Compound, Symmetry, Theory, Remark, Reciprocal of the direction-averaged inverse hole effective mass [mₑ]
CsRbGa6, Cm, revPBE, "doubtful: the k-points may have missed a band edge, or a crossing of bands", 0.168